Calculated properties

With MACE-MPA-0 (machine-learned potential), we obtain for Cs4CrGeBr12 (space group R-3m) a formation energy per atom of -1.33 eV atom⁻¹. With DFT-r2SCAN, we obtain for Cs$_2$LaYO$_4$ (cesium lanthanum yttrium oxide) (space group P2/m, monoclinic) a formation energy per atom of -2.88 eV atom⁻¹. With MACE-MPA-0+D3(BJ) (machine-learned potential), we obtain for TiMg$_8$Si$_3$O$_{16}$ (space group Pm, monoclinic) a formation energy per atom of -3.04 eV atom⁻¹. Calculations on Ag4InSn2Sb (space group Pmm2) with DFT-HSE06 yield a formation energy per atom of 0.08 eV atom⁻¹.